First-principles data

We ran ωB97X-D3(BJ) on the gas-phase ligand-exchange reaction InF3 + In(CH3)3 → In(CH3)F2 + In(CH3)2F and found that its R_In–F (reacting bond in reactant 1) is 1.92 Å, its In-F Mayer BO (reacting bond, reactant 1) is 0.91, its Hirshfeld atomic charge on indium in reactant 1 is 0.99 e, its r(In-C) for the reacting bond of reactant 2 is 2.15 Å, its Mayer bond order of the second reactant's reacting indium–carbon bond is 1.03 and its indium partial charge in reactant 2 (Hirshfeld scheme) is 0.60 e.
When the InF3·CH3CH(CH3)OH adduct preceding gas-phase protolysis to In(CH3CH(CH3)O)F2 and HF (multiplicity: singlet) is calculated with ωB97X-D3(BJ), the length of the In–F bond that is cleaved in the reaction is 1.95 Å, the Mayer bond order of the In–F bond broken in the reaction is 0.82, the length of the H–O bond that is cleaved in the reaction is 0.97 Å, the Mayer bond order of the H–O bond broken in the reaction is 0.94, the d(In–O) for the bond formed by the reaction is 2.20 Å and the In-O Mayer bond order (bond formed by the reaction) is 0.35.